{"formula": "amorphous GeAsSbTe (atomic ratio Ge:As:Sb:Te = 46:5:19:30)", "xc": "r2SCAN+rVV10", "remark": "a learned potential made the glass; this method failed its lab check; its conductivities tend to be low", "Allen–Feldman thermal conductivity κ_AF at T = 100 K [W/m-K]": 0.157, "Allen–Feldman thermal conductivity κ_AF at T = 150 K [W/m-K]": 0.165, "Allen–Feldman thermal conductivity κ_AF at T = 200 K [W/m-K]": 0.169, "Allen–Feldman thermal conductivity κ_AF at T = 250 K [W/m-K]": 0.170, "Allen–Feldman thermal conductivity κ_AF at T = 400 K [W/m-K]": 0.172, "Allen–Feldman thermal conductivity κ_AF at T = 500 K [W/m-K]": 0.173}